First-principles data

DFT (PBEsol) run on Zr2Co2Ag in Immm, +1.5% biaxial strain in the (001) plane, other dimensions held finished: density of states within about 0.2 eV of the Fermi energy = 0.861 states/eV per atom, spin polarization ratio near the Fermi energy = -4.92 %, maximum local spin moment = 0.359 μ_B, strain energy per atom = 7.383 meV per atom, mean in-plane normal stress in the tension-positive convention = 4.773 GPa
DFT (PBEsol) run on Hf2CoP in Amm2, orthorhombic finished: density of states within about 0.2 eV of the Fermi energy = 0.977 states/eV per atom, mean carrier speed at the Fermi energy = 2.474 10⁵ m/s, arithmetic mean of the Voigt and Reuss shear moduli = 84.84 GPa, VRH Young's modulus = 220.0 GPa, orientationally averaged unscreened plasma frequency = 3.461 eV, (ρλ)_avg over directions = 11.38 10⁻¹⁶ Ω m²
revTPSS run on Sc3TiN4 in Cmmm, orthorhombic finished: density of states within about 0.2 eV of the Fermi energy = 0.179 states/eV per atom
optB88-vdW run on rock-salt HfN in Fm-3m, +1.6% uniaxial strain along [111], other dimensions held finished: density of states within about 0.2 eV of the Fermi energy = 0.313 states/eV per atom, mean carrier speed at the Fermi energy = 10.44 10⁵ m/s, strain energy per atom = 3.865 meV per atom, uniaxial stress (+ tensile, − compressive) = 6.593 GPa
r2SCAN+rVV10 run on Ti3S2Se2Te2 in P3m1 finished: density of states within about 0.2 eV of the Fermi energy = 0.333 states/eV per atom
rVV10 run on Cu2TiSnO6 in Pmm2, orthorhombic (remark: not the ground state) finished: density of states within about 0.2 eV of the Fermi energy = 0.134 states/eV per atom, spin polarization ratio near the Fermi energy = -29.63 %, maximum local spin moment = 0.597 μ_B
DFT (PBEsol) run on La2CCl in R-3m, rhombohedral finished: density of states within about 0.2 eV of the Fermi energy = 0.390 states/eV per atom, mean carrier speed at the Fermi energy = 4.975 10⁵ m/s, orientationally averaged unscreened plasma frequency = 3.623 eV, bare in-plane plasma frequency ω_p,ab = 4.204 eV, ω_p ∥ c = 2.007 eV, (ρλ)_avg over directions = 20.58 10⁻¹⁶ Ω m²
DFT (PBEsol) run on MgCuZn in Imma, orthorhombic finished: density of states within about 0.2 eV of the Fermi energy = 0.249 states/eV per atom, orientationally averaged unscreened plasma frequency = 6.498 eV, (ρλ)_avg over directions = 11.98 10⁻¹⁶ Ω m²
r2SCAN+SOC run on HfW3 in P4/mmm finished: density of states within about 0.2 eV of the Fermi energy = 0.825 states/eV per atom, mean carrier speed at the Fermi energy = 5.360 10⁵ m/s
DFT (PBEsol) run on AuZn4 in Immm, on the lattice of AuAg4 finished: density of states within about 0.2 eV of the Fermi energy = 0.329 states/eV per atom
mBEEF run on Pd4S (tetrapalladium sulfide) in P-42_1c, tetragonal, +2.4% uniaxial strain along [100] finished: density of states within about 0.2 eV of the Fermi energy = 0.522 states/eV per atom
hybrid DFT (HSE06) run on ZrTaMo2Ge2 in P4mm, tetragonal finished: density of states within about 0.2 eV of the Fermi energy = 0.524 states/eV per atom
DFT (r2SCAN) run on Mg4IrCuSn2 in P-6m2, hexagonal finished: density of states within about 0.2 eV of the Fermi energy = 0.239 states/eV per atom
HISS+SOC run on MgHf2Ti in P4/mmm, tetragonal finished: density of states within about 0.2 eV of the Fermi energy = 0.509 states/eV per atom, mean carrier speed at the Fermi energy = 2.117 10⁵ m/s
DFT (LDA) run on AlCo3Ge2 in P6/mmm, hexagonal, on the lattice of SnCo3Ge2 finished: density of states within about 0.2 eV of the Fermi energy = 0.724 states/eV per atom, maximum local spin moment = 0.000 μ_B, spin polarization ratio near the Fermi energy = -14.19 %
mBEEF run on Ti2TaZrN4 in I4/mmm finished: density of states within about 0.2 eV of the Fermi energy = 0.421 states/eV per atom
hybrid DFT (HSE06) run on AlVW in P3m1, trigonal finished: density of states within about 0.2 eV of the Fermi energy = 0.193 states/eV per atom, mean carrier speed at the Fermi energy = 5.946 10⁵ m/s
r2SCAN+rVV10 run on WZnAl2 in I-4m2, tetragonal, -2% biaxial strain in the (001) plane finished: density of states within about 0.2 eV of the Fermi energy = 0.122 states/eV per atom, strain energy per atom = 14.70 meV per atom, mean in-plane normal stress in the tension-positive convention = -8.524 GPa
r2SCAN+SOC run on HfPt3 in Pm-3m, cubic, on the lattice of VPt3 finished: density of states within about 0.2 eV of the Fermi energy = 0.051 states/eV per atom
r2SCAN+rVV10 run on Pd2CuGa in P4/mmm finished: density of states within about 0.2 eV of the Fermi energy = 0.176 states/eV per atom, mean carrier speed at the Fermi energy = 6.444 10⁵ m/s
DFT (PBEsol) run on PdPtAgGa in I4/mmm, tetragonal, -1% biaxial strain in the (001) plane finished: density of states within about 0.2 eV of the Fermi energy = 0.248 states/eV per atom, strain energy per atom = 1.635 meV per atom, mean in-plane normal stress in the tension-positive convention = -1.666 GPa
SCAN+rVV10 run on TiIr4Pt in F-43m finished: density of states within about 0.2 eV of the Fermi energy = 1.119 states/eV per atom
LDA (VWN) run on TaAu5 in C2/m, -1.5% biaxial strain in the (001) plane finished: density of states within about 0.2 eV of the Fermi energy = 0.458 states/eV per atom
WC run on MnCoPtNi in Pmmm, orthorhombic, -0.75% biaxial strain in the (001) plane finished: density of states within about 0.2 eV of the Fermi energy = 1.327 states/eV per atom, mean carrier speed at the Fermi energy = 2.506 10⁵ m/s, spin polarization ratio near the Fermi energy = -2.54 %, maximum local spin moment = 3.189 μ_B
PBEsol+SOC run on CrC (chromium monocarbide) in Cmcm, orthorhombic, on the lattice of CrB finished: density of states within about 0.2 eV of the Fermi energy = 0.765 states/eV per atom
HISS+SOC run on Ba2Al3Si in P-6m2, hexagonal finished: density of states within about 0.2 eV of the Fermi energy = 0.459 states/eV per atom
hybrid DFT (HSE06) run on ordered Mn2Ga0.5Al0.5 in Cmmm, orthorhombic, -2.4% biaxial strain in the (001) plane finished: density of states within about 0.2 eV of the Fermi energy = 0.574 states/eV per atom, strain energy per atom = 20.64 meV per atom, mean in-plane normal stress in the tension-positive convention = -12.84 GPa
hybrid DFT (HSE06) run on Ti2VSi3 in Amm2, orthorhombic, at 12 GPa finished: density of states within about 0.2 eV of the Fermi energy = 0.312 states/eV per atom
AM05 run on MnCo4Al2In in Pmmm, orthorhombic finished: density of states within about 0.2 eV of the Fermi energy = 0.568 states/eV per atom, spin polarization ratio near the Fermi energy = 49.20 %, maximum local spin moment = 2.728 μ_B
DFT (PBEsol) run on Ni3In in Pm-3m, -2.4% uniaxial strain along [001] finished: density of states within about 0.2 eV of the Fermi energy = 1.043 states/eV per atom, mean carrier speed at the Fermi energy = 2.297 10⁵ m/s, spin polarization ratio near the Fermi energy = -44.86 %, maximum local spin moment = 0.259 μ_B, strain energy per atom = 2.505 meV per atom, uniaxial stress (+ tensile, − compressive) = -2.465 GPa
optPBE-vdW run on Ir2Cu2Ni in R-3m, rhombohedral finished: density of states within about 0.2 eV of the Fermi energy = 0.990 states/eV per atom, maximum local spin moment = 0.088 μ_B
DFT (r2SCAN) run on B4N3P in P3m1 finished: density of states within about 0.2 eV of the Fermi energy = 0.043 states/eV per atom